First-principles data

cubic ZrAg2In (110) [#225], t_film = 7.1 Å by DFT (r2SCAN) → E_vac − EF 4.41 eV